An In atom (with a share of the trapped electrons; neighbours O at 2.22, 2.30, 2.31 and 2.42 Å; nearest metal Ga at 2.57 Å; 2.07 Å from the defect) at an O vacancy holding one H (charge -1; as H on metal; the missing O was bonded to 2 In, 1 Ga and 1 Zn; nearest metals Ga at 1.9 Å, Zn at 1.9 Å, In at 2.1 Å, In at 2.3 Å and In at 3.7 Å) in amorphous 3:1:2 indium-gallium-zinc oxide was studied in r²SCAN ΔSCF (remark: not checked against measurements; a learned potential made the glass; metals trap two of the electrons, and in HSE06 such forms are almost never as stable as charge +1; without the cell's charged background, about 0.2 eV higher per unit of positive charge), where its ΔBE(In 3d) relative to the In mean in the defect-free film equals 0.14 eV.
The band of the symmetric C-H stretch of CH3 bonded to Si (2 modes per cell) at the reacting site after the step N-H* + SiMe2(NMe2)2 → N-SiMe2(NMe2)* + HNMe2 on (0001) face of beta-Si₃N₄ carrying 6.0 NH₂ sites and 6.0 NH sites per nm² (cell area 1.5 nm²) was studied in r²SCAN+rVV10 (remark: the product may have lower forms), where its avg. bond length (stretching bonds) equals 1.095 angstrom and its longitudinal interatomic force constant (Cartesian IFC) of the bond equals 29.8 eV/Å².
Within HSE06 + Boltzmann transport with a constant mean free path, NaCl-type SbSn (geometry optimized at the r²SCAN level) (remark: the same calculation in r2SCAN missed its lab check; without dispersion, so weakly bound layers or chains may lie too far apart) is found to have an effective carrier density derived from the magnitude of the averaged Hall coefficient at 295 K of 4.72 ×10²² cm⁻³ and a Hall-effect mobility at 295 K per nm of carrier mean free path of 1.33 cm²/Vs.
Within DFT-r2SCAN, an In atom (neighbours O at 2.12, 2.13, 2.14, 2.17 and 2.20 Å; nearest metal In at 3.23 Å; 3.73 Å from the defect) at an O vacancy (charge +1; the missing O was bonded to 2 Ga and 1 Zn; nearest metals Ga at 1.8 Å, Zn at 2.1 Å, Ga at 2.5 Å, In at 3.4 Å and In at 3.7 Å) in a-InGaZnO₄ at a low density of 5.24 g/cm³ (remark: not checked against measurements; a learned potential made the glass; this method's Ga and In couplings were 30 to 70% too small in two measured radicals; the isotropic part lacks core polarization; this form is never the stable one in HSE06) is found to have an isotropic hyperfine parameter a for In-115 of 48.4 MHz, a ¹¹⁵In hyperfine interaction along the principal axis of weakest coupling of 46.8 MHz, an intermediate-magnitude principal value of the ¹¹⁵In hyperfine tensor of 47.6 MHz and an A_max(¹¹⁵In) (hyperfine principal value of largest magnitude) of 50.8 MHz.
C in place of one Si atom 0.6 Å below the Co/Si-terminated CoSi(100) surface (C relaxes off the site) was studied in RPBE on rescaled rev-vdW-DF2 geometries (remark: the same calculation in rev-vdW-DF2 missed its lab check on pure metals; the clean slab may be magnetic), where its substitution energy of C for Si (C referenced to gas-phase CH₄ minus 2 H₂, Si to solid Si) equals 4.32 eV.
Within optB88-vdW//rev-vdW-DF2, the elementary step CH₃NCH* + * → CH₂NCH* + H* on Ir(111) (remark: the same calculation in rev-vdW-DF2 missed its lab check) is found to have an E_TS − E_IS, with the adsorbed reactant as initial state of 0.92 eV.
Within r²SCAN + Landauer transport, titanium replacing nickel at a Σ5 (310)[001] symmetrical tilt boundary in CsCl-structured NiAl (areal solute density 1.29 atoms/nm²) (remark: this method missed its lab check on pure metals' clean boundaries; what a magnetic solute adds depends strongly on the functional; the functionals differ on the solute's moment; may not be converged) is found to have a spin-up specific resistance of 1.91 fΩ m² and a spin-down specific resistance of 1.78 fΩ m².
Within r²SCAN + T-matrix and Boltzmann transport, a vanadium-for-Sn substitution in rutile O₂Sn (charge state +1, free-carrier scattering neglected, defect concentration 1 × 10²⁰ cm⁻³, directionally averaged) (remark: this method missed its lab check on dopants that give free carriers; the defect's scattering is probably a little low; the change in the bonds probably reaches beyond the atoms calculated) is found to have a lattice thermal conductivity (T = 300 K, boundary mean free path Λ_b = 20 nm) of 10.3 W/(m K), a lattice thermal conductivity (T = 300 K, boundary mean free path Λ_b = 100 nm) of 18.6 W/(m K) and a lattice thermal conductivity (T = 300 K, boundary mean free path Λ_b = 1000 nm) of 28.5 W/(m K).
Within HSE06 on r²SCAN geometries, a Zn atom (neighbours O at 1.95, 2.00, 2.05 and 2.07 Å; nearest metal Zn at 2.74 Å; 3.98 Å from the defect) at an O vacancy (charge +1; the missing O was bonded to 4 Zn; nearest metals Zn at 1.8 Å, Zn at 2.1 Å, Zn at 2.3 Å, Zn at 2.5 Å and Zn at 3.4 Å) in amorphous Ga-Zn oxide (Ga:Zn = 1:5) (remark: not checked against measurements; a learned potential made the glass; the isotropic part lacks core polarization; this form is never the stable one in HSE06) is found to have an isotropic value of the ⁶⁷Zn hyperfine A tensor of 11.2 MHz, a principal value of A(⁶⁷Zn) with the smallest magnitude of 10.7 MHz, a principal ⁶⁷Zn hyperfine coupling constant of intermediate magnitude of 10.9 MHz and a principal ⁶⁷Zn hyperfine coupling constant of largest magnitude of 11.9 MHz.
Within r²SCAN+rVV10//rev-vdW-DF2, the elementary step CH₂CHCHCH* + * → CH₂CHCHC* + H* on Rh(111) (remark: the same calculation in rev-vdW-DF2 missed its lab check; the slab's lower magnetic state isn't used) is found to have an E_TS − E_IS, with the adsorbed reactant as initial state of 0.33 eV.
Within PBE0-D3(BJ), the gas-phase reaction La(nPr)3 → La(nPr)2 + nPr (remark: not checked against measurements) is found to have a BDE at 298 K of 263.9 kJ/mol and a reaction entropy at 298 K and 1 bar of 212 J/(mol K).
Within DFT-r2SCAN, Cu migration by the vacancy mechanism in Nb (Im-3m) (path: the lowest for long-range travel, on Nb's site, paired with a vacancy of Nb) (remark: an unconfirmed saddle) is found to have a diffusion barrier of 1.00 eV.